According to CCSD(T)//ωB97X-D3(BJ), dissociative electron ionisation of an isolated HfClBr3 molecule into HfBr3⁺, atomic chlorine and 2 outgoing electrons (remark: not checked against measurements) has a thermodynamic energy threshold E_thr at 0 K of 12.79 eV.
At the transition-state theory on r²SCAN+rVV10 (no better than guessing on published processes) level, the initial uptake of tricarbonyl(2,3-dimethylbutadiene)ruthenium after the inhibitor bis(dimethylamino)dimethylsilane (100 Pa; a full layer wherever it stays) on clean (100) face of TiN versus amorphous Si3N4 carrying 4.3 NH2 and 4.3 NH groups per square nanometer (precursor pressure of 10 Pa) (remark: this method missed its lab check on sticking probabilities; first steps on ideal surfaces, not a film's selectivity; one patch of a glass that a learned potential made; the slab has a lower form; this approach missed its lab check on selectivity; uptake on TiN(100) is rough) shows a log₁₀ of the uptake-rate ratio of TiN(100) to Si3N4 at 150 °C of -3.5, a log₁₀ of the uptake-rate ratio of TiN(100) to Si3N4 at 250 °C of -3.4 and a log₁₀ of the uptake-rate ratio of TiN(100) to Si3N4 at 350 °C of 12.9.
According to r2SCAN, Mg at the Cu/TaN coincidence phase boundary, (111) plane of Cu against the Ta-terminated (0001) plane of WC-type TaN (solute on the most compressed Cu site, one per 0.66 nm², 4:3 cell match, 30° rotation, TaN strain -0.6% and -0.6%) (remark: not checked against measurements; an idealized interface, with no sites tried inside the TaN) has a segregation energy relative to a substitutional site in bulk Cu (negative = favorable segregation) of -0.03 eV.
According to optB88-vdW//r²SCAN+rVV10, HfCl4 adsorbed on a full inhibitor layer of aniline (bound by aniline → C6H6N* + ½ H2; 2.6 per nm²) on bare Mo(110) (1.54 nm² cell) (remark: not checked against measurements) has a non-dissociative adsorption energy (negative if bound) of -0.69 eV.
According to LAK with a full core hole on r²SCAN geometries, an O atom (neighbours Ga at 1.82 Å (which has 4 O), Zn at 1.98 Å (4 O), In at 2.10 Å (5 O)) in InGaZnO4 (amorphous) (pristine, quenched model 6, 1 eV broadening, energies calibrated against the measured ZnO peak) (remark: such values missed their lab check; a learned potential made the glass) has an E_onset (O K-edge, σ = 0.25 Mb) of 532.02 eV, a centroid energy of the O K-edge absorption spectrum between 528 and 548 eV of 538.45 eV, a X-ray absorption peak energy Ep (O K edge, 1st of 3 peaks) of 535.0 eV, a photon energy of O K-edge absorption peak 2 of 3 of 537.2 eV and an energy of the 3rd of 3 peaks in the O K-edge XAS spectrum of 539.8 eV.
According to B2GP-PLYP-D3(BJ)//ωB97X-D3(BJ), the gas-phase dissociative electron attachment e⁻ + TaCl4(OtBu) → TaCl3(OtBu)⁻ + Cl (remark: not checked against measurements) has a thermodynamic energy threshold E_thr at 0 K of 2.63 eV.
At the r2SCAN level, a Hf_Au center in Au (gold) (remark: the same calculation in PBEsol missed its lab check) shows a relaxation volume of 2.6 Å3, a slope of the defect formation energy versus biaxial strain in the (111) plane (tensile positive) of -14 meV/% and a ∂E_form/∂ε for [100] uniaxial loading with free lateral relaxation, tensile strain positive of -2 meV/%.
According to r2SCAN, As on Si's site next to C on Si's site in diamond cubic Si (Fd-3m) (charge -1) (remark: such values missed their lab check; one k-point can split like atoms by about 0.3 eV; the frozen core may make Si's shifts 10 to 20% too large) has a mean initial-state Si 2p binding energy shift of 3 atoms at 2.5 Å from the defect centre, relative to the pristine crystal of -0.06 eV, a mean initial-state Si 2p binding energy shift of 3 atoms at 3.3 Å from the defect centre, relative to the pristine crystal of -0.02 eV, a mean initial-state Si 2p binding energy shift of 5 atoms at 3.8 Å from the defect centre, relative to the pristine crystal of -0.21 eV, a mean initial-state Si 2p binding energy shift of 3 atoms at 4.5 Å from the defect centre, relative to the pristine crystal of -0.46 eV, a mean initial-state Si 2p binding energy shift of 2 atoms at 4.7 Å from the defect centre, relative to the pristine crystal of -0.30 eV and a mean initial-state Si 2p binding energy shift of 3 atoms at 5.2 Å from the defect centre, relative to the pristine crystal of -0.33 eV.
At the ωB97M-V/SMD//B3LYP-D4 level, the second intermediate in the aqueous cleavage of the Si-Si bond of Si(OH)2-Si on an edge of a ten-atom cage cut from silicon and capped with H, as on a (100) face (a cluster model of silicon) by F⁻ (3 further explicit waters, etchant at 1 mol/L, associative path; at this point: with the bond broken and a new group on the center) shows an IAO charge on the central Si atom of 1.62 e, an IAO-derived partial atomic charge on the Si being displaced of -0.39 e and a Wiberg bond order of the new Si–F bond of 0.60.
According to HSE06, a Fe_Zr center in baddeleyite (zirconium(IV) oxide) (charge 0, spin 2, about C1 symmetry, nucleus: O with 1 Fe at 2.00 Å and 3 Zr at 2.20 to 2.36 Å, 2.0 Å from the atom with the most spin) (remark: the ground state is unsure) has an atomic p spin population ρp (PAW sphere) of -0.026 electrons.
According to r²SCAN + a Boltzmann size-effect model, Ni3Si (trinickel silicide) (Pm-3m, #221) ((111)-oriented single crystal, current direction [10-1], completely diffuse boundary scattering at the surfaces) (remark: not checked against measurements; its bulk resistivity comes from a calculation that missed its lab check) has an electrical resistivity at T = 295 K for a square cross-section interconnect line with 5 nm width of 84.7 μΩ·cm, an electrical resistivity at T = 295 K for a square cross-section interconnect line with 10 nm width of 60.7 μΩ·cm and an electrical resistivity at T = 295 K for a square cross-section interconnect line with 20 nm width of 48.0 μΩ·cm.
At the HSE06 (partly with r²SCAN force constants) + Boltzmann transport (3- and 4-phonon scattering) level, zinc-blende GaSb (F-43m) (remark: only informally compared with measurements) shows an isotopically pure lattice thermal conductivity at 300 K of 42.0 W/mK.
At the ωB97M-V//ωB97X-D3(BJ) level, the product complex for H2O + SiF(OSiH3)3 → HF + Si(OH)(OSiH3)3 in the gas phase (singlet; second reactant: a molecular model of a fluoride; surface modeled: silica) (remark: not checked against measurements) shows an enthalpy change from the free reactants at 298 K of 7.5 kJ/mol.
At the rev-vdW-DF2 level, the reaction Ti(CH3CH(CH3)O)2* → Ti(CH3CH(CH3)O)(CH3C(CH3)O)* + H* on N/Ti-terminated TiN(100) (remark: this method puts whole depositions too far uphill) shows a ΔEr (each adsorbed species calculated separately) of 1.11 eV.
According to ωB97M-V//r²SCAN+rVV10, the reaction O-H* + BCl3 → O-BCl2* + HCl on amorphous HfO2 surface bearing 6.7 OH groups per nm² (1.19 nm² supercell) (remark: not checked against measurements; one patch of a glass that a learned potential made) has a ΔEr for non-interacting reactants going to non-interacting products of -1.09 eV.
At the harmonic transition-state theory on rev-vdW-DF2 level, the reaction HBr* → Br* + H* on Si-terminated C54-TiSi2(111) precovered with 8.8 Br per nm² (surface cell area 1.36 nm²) (remark: this method missed its lab check on clean surfaces' barriers; the surface itself rearranges; an adsorbed state may be short-lived; the layer has a lower arrangement that the search missed; the layer rearranges into a higher form than its reference, and a lower one may exist; the search may have missed a lower arrangement of the layer; may include a further rebuilding of the surface; the layer is metastable) shows a log10 k_fwd (s⁻¹) at 200 °C of 3.7, a log10 k_fwd (s⁻¹) at 300 °C of 5.2 and a log10 k_fwd (s⁻¹) at 400 °C of 6.3.
According to HSE06 ΔSCF on r²SCAN geometries, an O atom (neighbours Ga at 1.86 Å (which has 4 O), In at 2.15 Å (6 O), In at 2.20 Å (6 O), In at 2.32 Å (7 O)) in amorphous 10:1:1 indium-gallium-zinc oxide (pristine structure from quench run 1) (remark: not checked against measurements; a learned potential made the glass) has an O 1s chemical shift in binding energy, referenced to the average of all O sites in the defect-free film of -0.13 eV.
At the r2SCAN level, an H atom (neighbours Zn at 1.72 Å (which has 3 O), In at 1.83 Å (4 O); nearest O at 2.61 and 2.64 Å; H at 2.01 Å) at an O vacancy holding two H (charge 0; as two H on metals; the missing O was bonded to 1 In, 1 Ga and 1 Zn; nearest metals Ga at 2.2 Å, Zn at 2.2 Å, In at 2.3 Å, Zn at 3.3 Å and Zn at 3.5 Å) in amorphous 1:3:6 indium-gallium-zinc oxide (remark: such values missed their lab check, which had only other elements; a learned potential made the glass) shows a ²H quadrupole coupling constant C_Q of 0.044 MHz and an EFG asymmetry parameter η of 0.88.
At the optB88-vdW//rev-vdW-DF2 level, the reaction RuCp2* → Ru(Cp)* + (Cp)* on Ru(0001) precovered with 10.1 H per nm² (1.59 nm² cell) (remark: the same calculation in rev-vdW-DF2 missed its lab check on clean surfaces' barriers; the search may have missed a lower arrangement of the layer; DFT didn't follow the whole path; the clean surface's value is doubtful) shows a difference in gas-referenced transition-state energy between the covered and clean surfaces (covered − clean) of 0.40 eV.
At the HISS level, F on C's site in 4H-SiC (P63mc) (on the quasi-cubic site of C, net spin 1 μB at charge 0 and 0 μB at charge -1, in a metastable form at charge -1) (remark: this method missed its lab check) shows a (0/−) defect level above the top of the valence band of 3.54 eV and a (0/−) defect level below the bottom of the conduction band of 0.14 eV.
According to rev-vdW-DF2, the δ-Ni2Si(100) slab in which one Si atom 0.6 Å below the Ni-terminated surface is replaced by I (I relaxes to an off-site position, axes chosen so that b < a < c) (remark: this method missed its lab check on pure metals; reference state: a host atom moved far off its site) has a solute segregation energy (zero at the corresponding site 3.5 Å deep, negative where this site is more stable) of -3.76 eV.
At the HSE06 on r²SCAN geometries level, an O atom (bonded to 1 Ga and 2 Zn; 3.73 Å from the defect) at an O vacancy (charge 0; the missing O was bonded to 1 In, 1 Ga and 1 Zn; nearest metals Ga at 1.4 Å, Zn at 1.5 Å, In at 2.8 Å, Ga at 3.3 Å and Zn at 3.5 Å) in amorphous 1:1:4 indium-gallium-zinc oxide (remark: such values missed their lab check; a learned potential made the glass) shows a ¹⁷O quadrupolar coupling constant C_Q of 4.59 MHz.
At the HSE06-D3(BJ)//r²SCAN+rVV10 level, the reaction Ga(CH3CN)* + 3 F* → Ga vacancy + GaF3(CH3CN)(g) at a top Ga atom (originally bonded to 3 F and 2 O) on fluorinated β-Ga2O3(010) with 11.6 F/nm² (1.37 nm² surface cell) (remark: not checked against measurements; the surface is metastable, as it has a lower form) shows an etch product desorption energy of 4.65 eV.
At the HSE06 level, an adatom of O on free-standing monolayer SnO (remark: one charge is never the lowest in HSE06 (negative U); such values missed their lab check) shows a (2+/+) defect level above the top of the valence band of 0.70 eV, a (2+/+) defect level below the bottom of the conduction band of 3.29 eV, a (+2/+1) charge transition level relative to the vacuum level of -5.40 eV, a (+/0) defect level above the top of the valence band of 0.54 eV, a (+/0) defect level below the bottom of the conduction band of 3.45 eV and a (+1/0) charge transition level relative to the vacuum level of -5.56 eV.
According to ωB97M-V without VV10//ωB97X-D3(BJ), gaseous SO2F2 (name: sulfuryl fluoride) has a permanent electric dipole moment of 1.13 D.
According to ωB97M-V//ωB97X-D3(BJ), the gas-phase ion-pair formation e⁻ + GaCl(NH2) → Ga(NH2)⁺ + Cl⁻ + e⁻ (remark: not checked against measurements) has a thermodynamic energy threshold E_thr at 0 K of 7.30 eV.
According to transition-state theory on optB88-vdW//r²SCAN+rVV10, bis(cyclopentadienyl)ruthenium adsorbed on a full inhibitor layer of (dimethylamino)trimethylsilane (bound by SiMe3(NMe2) + H* → SiC3H9* + C2H7N; 2.8 per nm²) on amorphous SiO2 with 4.1 OH per nm² (1.45 nm² cell) (remark: not checked against measurements; one patch of a glass that a learned potential made; the slab has a lower form; with estimated vibrations) has an Arrhenius desorption activation energy of the intact molecule at 250 °C of 0.60 eV, a log10 of the rate coefficient for molecular desorption in s⁻¹ at 150 °C of 9.1, a log10 of the rate coefficient for molecular desorption in s⁻¹ at 250 °C of 10.5 and a log10 of the rate coefficient for molecular desorption in s⁻¹ at 350 °C of 11.4.
According to ωB97M-V/SMD//B3LYP-D4, the first transition state in the aqueous cleavage of the Si-H bond of SiH-H on an edge of a ten-atom cage cut from silicon and capped with H, as on a (100) face (a cluster model of silicon) by HF2⁻ (3 further explicit waters, etchant at 1 mol/L, associative path; at this point: Si-F forms) (remark: a structure keeps a stray imaginary mode; the vibrations don't confirm a saddle) has a Si-H Wiberg bond order (bond to the leaving group) of 0.81, an IAO charge on the central Si atom of 0.40 e, an IAO-derived partial atomic charge on the H being displaced of -0.26 e and a Wiberg bond index of the forming Si–F bond of 0.21.
According to PBE0-D3(BJ)//ωB97X-D3(BJ), the gas-phase dissociative ionization e⁻ + ZrCl2(OMe) → ZrCl(OMe)⁺ + Cl + 2 e⁻ (remark: not checked against measurements) has a thermodynamic energy threshold E_thr at 0 K of 11.76 eV.
At the RPBE//rev-vdW-DF2 level, the reaction AlH2F* → AlHF* + H* on Rh(111) shows an apparent activation energy relative to the gas-phase reactant of -2.91 eV.
According to r2SCAN, Si3N4 (trisilicon tetranitride) (P6_3/m, #176) (β-Si3N4-type phase, compressive loading in the [2-1-10] direction, remaining stresses relaxed to zero) (remark: the structure may change to another form before the highest stress) has a [0001] lateral strain at a longitudinal compressive strain of 16% of 3.4 %, a [0001] lateral strain at a longitudinal compressive strain of 16.2% of 3.4 %, a [0001] lateral strain at a longitudinal compressive strain of 16.5% of 3.5 %, a [0001] lateral strain at a longitudinal compressive strain of 17% of 3.7 %, a [0001] lateral strain at a longitudinal compressive strain of 17.5% of 3.9 % and a [0001] lateral strain at a longitudinal compressive strain of 18% of 4.1 %.
At the r²SCAN-D4//ωB97X-D3(BJ) level, the product complex of the gas-phase ligand exchange Rh(CH2CHCH2)(CO)2 + SiH3N(CH3)2 → Rh(N(CH3)2)(CO)2 + SiH3CH2CHCH2 (spin multiplicity 1) (remark: not checked against measurements) shows an enthalpy change from the free reactants at 298 K of 84.0 kJ/mol.